DFT results

Ta₂NaKO₆ (Amm2, no. 38), under biaxial strain of +3% in the (100) plane, other dimensions fixed by PBEsol => ε_s 49.8